intermetallic Cu$_8$Ag (space group I4/mmm) | r2SCAN meta-GGA | density 9.39 g/cm³ | energy above competing phases 52 meV/atom | cohesive energy 3.73 eV/atom | states at Fermi level 0.29 per eV per atom
bismuth indium telluride BiIn$_3$Te$_2$ (space group I4/mmm), (211) surface | r2SCAN+rVV10 | work function 4.43 eV